First-principles data

r2SCAN+rVV10 run on (110) RuAl with 1.0 Br nm⁻² on its terrace, etch step *AlBr + *Br → AlBr2(g) (the Al is an adatom, and takes Br from the terrace), A = 1.00 nm² per surface cell (remark: its electronic state is in doubt; r2SCAN+rVV10's magnetism here may be an artefact) finished: Al-Br separation at the saddle point (bond formed in the reaction) = 2.35 Å, Ru–Br distance at the saddle point, shorter of two bonds broken by the reaction = 3.58 Å, Ru-Br interatomic distance at the saddle point, longer of two bonds the reaction breaks = 4.11 Å, ν_imag of the transition state (lower bound) = 28 cm^-1